Formula & Space group & System & Method & Remark & Result \\
\hline
bare Ru(0001) & - & surface Ru atom (bonded to H and 9 Ru; level with the adsorbate-free surface's top heavy atom) beside reacted Ta(NMe2)5 (split into C8H24N4Ta (on Ru) and C2H6N (on Ru)), coverage 0.99 per nm² & r2SCAN on r2SCAN+rVV10 geometries & other products may be lower & ground-state partial charge on Ru from Bader analysis -0.01 e; q$_{Bader}$(Ru) with the core hole (hole charge included) -0.28 e \\
ZrC & Fm-3m & interstitial Ru & r²SCAN & - & QTAIM atomic charge q(Ru) 0.09 e; atomic magnetic moment of ruthenium 0.0 Bohr magnetons; Ω$_{rel}$ 23.8 Å3; minimum Ru-C distance 1.96 Å; minimum Ru-Zr distance 2.17 Å \\
bare RuAl(110) & - & surface Ru atom (bonded to 6 Al and 4 Ru, and to C of the adsorbate; 0.1 Å above the adsorbate-free surface's top heavy atom; one of 2 alike) beside intact adsorbed CF, coverage 1.00 per nm² & r2SCAN on r2SCAN+rVV10 geometries & at best metastable, as a reacted form is lower & ground-state partial charge on Ru from Bader analysis -1.27 e; q$_{Bader}$(Ru) with the core hole (hole charge included) -1.24 e \\
NbN & P-6m2 & Ru on N's site & r²SCAN & - & QTAIM atomic charge q(Ru) -0.95 e; atomic magnetic moment of ruthenium 0.0 Bohr magnetons; Ω$_{rel}$ 15.6 Å3; minimum Ru-Nb distance 2.30 Å; minimum Ru-N distance 2.63 Å \\
an extra Ru atom in amorphous Ta3N5 & - & charge +2, mean over cells & r²SCAN & a learned potential made the glass & Bader atomic charge of Ru at the migration starting point 0.96 e; total magnetic moment in the initial state of migration 0 Bohr magnetons; shortest interatomic distance to Ru in the initial state of migration 1.99 Å; initial-state strain energy of the glass matrix for migration 1.44 eV \\
Ti$_{2}$AlN & P6$_{3}$/mmc, #194 & Ru-for-N substitution & r²SCAN & - & QTAIM atomic charge q(Ru) -2.46 e; atomic magnetic moment of ruthenium 0.0 Bohr magnetons; Ω$_{rel}$ 22.7 Å3; minimum Ru-Ti distance 2.16 Å; minimum Ru-Al distance 2.69 Å \\
(2×2) phase of fcc-site O on Ir(111) at 1/4 ML coverage & - & Ru atom (bonded to H and 10 C) of intact adsorbed RuCp2, coverage = 0.98/nm2 & r2SCAN on r2SCAN+rVV10 geometries & partly dissociated, with a bond stretched by over 18% & ground-state partial charge on Ru from Bader analysis 0.65 e; q$_{Bader}$(Ru) with the core hole (hole charge included) 0.36 e; gain in QTAIM electron population of the adsorbate due to the core hole (exaggerates the charge transfer) 0.70 \\
individual Ru atom on substrate-free graphene with an isolated C monovacancy & - & at the site where it adsorbs & r2SCAN+rVV10 & - & Bader effective charge of Ru, positive for electron loss 0.62 e; Hirshfeld magnetic moment of Ru 0.00 Bohr magnetons; net magnetic moment (spin) 0 Bohr magnetons; minimum Ru–C distance 1.87 Å \\
interstitial Ru atom in amorphous hydrogenated silicon nitride, a-SiN:H, containing 20 at.% H & - & 0 charge state, average over supercells & r²SCAN & the glass is a bond-switching model; an electronic state is unsure & q$_{Bader}$(Ru) at the migration saddle 0.12 e; net spin moment at the migration saddle point 0.5 Bohr magnetons; shortest interatomic distance to Ru at the migration transition state 1.69 Å; E$_{strain}$(TS) of the amorphous host, migration 4.38 eV \\
nickel monoaluminide & Pm$\bar{3}$m, #221 & Ru-for-Al substitution & r²SCAN & - & QTAIM atomic charge q(Ru) -0.87 e; atomic magnetic moment of ruthenium 0.0 Bohr magnetons; Ω$_{rel}$ 1.6 Å3; minimum Ru-Ni distance 2.56 Å; minimum Ru-Al distance 2.78 Å \\
elemental silver & Fm$\bar{3}$m, #225 & Ru replacing Ag at the coherent twin interface with (111) twin plane & r²SCAN & - & net atomic charge of Ru from Bader analysis, site nearest the fault plane 0.00 e; distance between ruthenium and its closest atom, for Ru on the site nearest the fault plane 2.872 Å; Q$_{Bader}$(Ru), far from the fault 0.04 e; shortest bond length of Ru in the bulk-like region away from the fault 2.878 Å; relaxation volume far from the fault -2.9 Å3 \\
one Ru atom on free-standing pristine monolayer 1H-WS2 & - & where it lands & r2SCAN+rVV10 & - & Bader effective charge of Ru, positive for electron loss 0.38 e; Hirshfeld magnetic moment of Ru 1.39 Bohr magnetons; net magnetic moment (spin) 2 Bohr magnetons; minimum Ru–S distance 2.25 Å; minimum Ru–W distance 2.71 Å \\
Ru(0001)/amorphous SiO$_{2}$/Ru(0001) with an excess of 1.1 O atoms nm⁻² & - & Ru atom (bonded to 12 Ru at 2.63 to 2.72 Å; 4.2 Å into the electrode from the electrode's outer plane) in a stack & r²SCAN & one small model of the interface & Bader partial charge q of ruthenium (ground state) -0.01 e \\
single interstitial Ru atom in a-TiO$_{2}$ & - & net charge +2, mean of per-cell minimum-energy sites & r²SCAN & a learned potential made the glass & Bader effective charge of Ru, positive for electron loss 1.32 e; net magnetic moment (spin) 0 Bohr magnetons \\